Simulation summary

HSE06@PBE run on rhombohedral MgSiO3 (R32) finished: theoretical widest band gap in the vicinity of the Fermi level = 6.766 eV, theoretical E_gap (HOMO-LUMO) = 6.766 eV [measured: MgSiO3 (enstatite, Pbca): band gap = 8.8 eV (300 K, normal-incidence specular reflectance)]
PBE+D3(BJ) run on monoclinic AlInSSe (Pm) finished: average distance from Al to its 4 nearest neighbors = 2.477 angstrom
PBEsol+D3 run on ZnHgSeTe (R3m), (11-20) surface, 8.6 Å film finished: E_vac − E_VBM = 5.27 eV
PW91 run on monoclinic Ti2Zr4NbHfSi8 (Pm) (remark: doubtful: it includes the strain energy of another functional's geometry) finished: formation energy referenced to the Pm phases of HfZr2TiSi4 and NbZr2TiSi4 = -4.151 meV/atom